Simulation summary

HSE06 gives Rb3Ac2NpSe6 (C2/m) a calculated least direct gap of 2.44 eV.

r²SCAN+rVV10 predicts that CoGeTe3 (R-3) has a bulk over shear modulus of 1.82, a longitudinal sound speed of 3.12 km/s, a transverse sound speed of 1.76 km/s, a mean sound speed of 1.95 km/s, a Debye temperature of 197 K and a minimum lattice thermal conductivity of 0.42 W/(m K).

r2SCAN gives LaZn₂Al₅ (Immm) a resistivity times mean free path along worst axis of 13.4 ×10⁻¹⁶ Ω m².

r²SCAN+U gives Ba₂CuSn₂F₁₄ (C2/c) a mean Bader charge (Ba) of 1.78 e, a mean Bader charge (Cu) of 1.44 e, a mean Bader charge (Sn) of 2.82 e and a mean Bader charge (F) of -0.76 e.

r²SCAN+rVV10 gives PaIBr (C2/m) an energy above hull of 66 meV/atom, a cohesive energy of 4.42 eV/atom, a density of 7.79 g/cm³ and a formation energy with spin-orbit coupling of -1.148 eV/atom.

r2SCAN gives Ba₄BiAsO (Cmcm) a r2SCAN gap without the coupling of 0.93 eV.

r2SCAN gives Hf3NiP2 (Pnma) a volume of 16.2 Å³ per atom.

r2SCAN predicts that RhIr₂ (P4/mmm) has an interband ε2 (3 eV) of 16 and an interband ε2 (5 eV) of 4.4.

r2SCAN gives Fe₂Pd₃Pt₂ (C2/m) a volume of 14.5 Å³ per atom.

r2SCAN gives Ti₄PdN₂ (Cmcm) a nearest neighbours (Ti–N) of 2.07 Å and a nearest neighbours (Ti–Pd) of 2.53 Å.

r2SCAN gives Sc₂TiO₅ (Cmc2₁) a distance to the next valence band of 0.10 eV.

r2SCAN gives SrIr6SiSb3 (P-6m2) a volume of 17.6 Å³ per atom.

r2SCAN gives 119Sn Mössbauer spectroscopy of Ru₄Ga₃Sn (P4/mmm) an isomer shift against CaSnO3 or SnO2 (Sn) of 1.16 mm/s, a quadrupole splitting (Sn) of -0.02 mm/s, a field gradient Vzz (Sn) of 0.27 ×10²¹ V/m² and a field gradient's asymmetry (Sn) of 0.00.

r²SCAN+rVV10 gives C7H9Br4NTi (Aea2) a mean Bader basin volume (N) of 12.1 Å³, a mean Bader basin volume (H) of 6.4 Å³, a mean Bader basin volume (Ti) of 9.3 Å³, a mean Bader basin volume (C) of 10.2 Å³ and a mean Bader basin volume (Br) of 38.7 Å³.

r2SCAN predicts that MoO₃ (Pm3̄m) has a gap slope with pressure of 4.1 meV/GPa, a calculated gap slope with log volume of -0.94 eV, a calculated least direct gap slope with log volume of -1.56 eV and a hydrostatic bulk modulus of 231 GPa.

r2SCAN predicts that LaRh2Al5 (Immm) has a volume of 18.3 Å³ per atom.

r2SCAN gives IrPd2Zn3Ga3 (P-62m) a bulk modulus of 136 GPa.

HSE06 predicts that RbMgPuBr₆ (P3̄1c) has a calculated least direct gap of 3.45 eV.

r2SCAN predicts that Th₃Ni₂B₂C₃ (I4/mmm) has a nearest neighbours (B–C) of 1.54 Å, a nearest neighbours (Ni–B) of 2.13 Å and a nearest neighbours (Th–C) of 2.55 Å.

r²SCAN+rVV10 predicts that BiCu₂Te₂ (P6₃/mmc) has an electrons per atom (filled shells, Te 5s) of 1.9, a band centre from the Fermi level (filled shells, Te 5s) of -11.28 eV, an electrons per atom (filled shells, Te 5p) of 4.4 and a band centre from the Fermi level (filled shells, Te 5p) of -2.88 eV.

r²SCAN+U predicts that Cs₂MnSiO₄ (Cmc2₁) has an energy above hull of 0.0 meV/atom and a density of 4.46 g/cm³.

r2SCAN predicts that V₂CoNi₉ (P4/mmm) has a mean Bader basin volume (V) of 9.0 Å³, a mean Bader basin volume (Co) of 10.6 Å³ and a mean Bader basin volume (Ni) of 11.2 Å³.

r2SCAN gives Ti₃CTe (Cmcm) a shear modulus of 71.4 GPa, a Young's modulus of 182 GPa, a Poisson ratio of 0.28, a density of 6.13 g/cm³, a hydrostatic bulk modulus of 130 GPa and a universal anisotropy index of 0.68.

r2SCAN predicts that V₅PdPt₄ (P4/mmm) has an energy of formation of -0.55 eV per atom.